The band of the rock of SiH2 bonded to two Si (the higher in wavenumber of 2 such; one mode per cell) at the reacting site before the step H* + H* → H2(g) (with both atoms from the first of two neighbouring top atoms that aren't dimerised (SiH-H and SiH-H); each site atom also has an outer H) on Si(001)(2×1)-H (2.4 nm² cell) was studied in r²SCAN+rVV10 (remark: not checked against measurements; this method's intensities are noisy on Si and Ge, and weak ones by twofold or more; less sure, as it couples to atoms that were held), where its infrared intensity (per cell, field normal to the surface) equals 0.3 km/mol.